[DFT (r2SCAN)] LiLaC2O6 (C2/c, #15): calculated largest E_g near the Fermi energy = 5.043 eV, calculated E_gap (HOMO-LUMO) = 5.043 eV
[DFT-PBEsol] TiBi2 (Fddd, #70), (100) surface plane, 8.6 Å thick: density of states within about 0.2 eV of the Fermi energy = 0.820 states/eV per atom
[MACE-MPA-0+D3(BJ) (machine-learned potential)] RbCdInIBr5 (P1): average volume per atom = 36.9 Å3/atom
[DD-r2SCANH] YScGa2N4 (P2/m), neutral Y vacancy, 32-atom cell: calculated largest E_g near the Fermi energy = 1.897 eV, calculated E_gap (HOMO-LUMO) = 0.000 eV, total magnetic moment per cell = 2.999 μB, highest spin magnetic moment among all atomic sites = 0.327 μB
[AM05] Pd5Au (C2/m, #12), (100) surface plane, 11.3 Å thick (remark: doubtful: it includes the strain energy of another functional's geometry): specific surface energy = 1.65 J m⁻²
[DFT-PBEsol] ZrIr2Si (Cmcm, #63): bulk modulus B = 250 GPa
[DFT (LDA)] InPb2I5 (Fmmm, #69), neutral iodine-site vacancy (V_I) (14-fold site), 32-atom supercell (remark: doubtful): total magnetic moment per cell = 0.020 μB, highest spin magnetic moment among all atomic sites = 0.007 μB
[r2SCAN+D3(BJ)] C3NH5Br (P-1, #2), 2D sheet, 2-layer-thick film: EA = 2.90 eV
[r2SCAN+SOC] Y3ZnGa3Ge2 (P-62m, #189), (10-10) surface plane, 18.3 Å thick: work function φ = 3.00 eV
[DFT (r2SCAN)] HfNbCN (P3m1), (11-20) surface, 6.2 Å film: work function φ = 3.95 eV
[DFT (r2SCAN)] MnGeSe4 (P2/m, #10), 2D sheet, 2-layer-thick film: density of states within about 0.2 eV of the Fermi energy = 0.190 states/eV per atom, near-E_F spin polarization = 6.34 %, highest spin magnetic moment among all atomic sites = 3.207 μB
[HISS] monoclinic double perovskite Sr2InNbO6, (010) surface plane, 5.8 Å thick: calculated direct band gap = 4.970 eV